DFT results

At the r2SCAN level, W at the coincidence interface of Rh(111) with TiN(001) (one solute atom per 1.00 nm², matched at 16:11 surface cells, rotated by 4.3°, TiN strained by 2.4% and -0.8%) (remark: not checked against measurements; an idealized interface, with no sites tried inside the TiN; the host has moments that may be an artifact) shows a free-surface segregation energy of a solute from a substitutional site in bulk Rh to the TiN fracture surface (negative if bound) of 6.32 eV.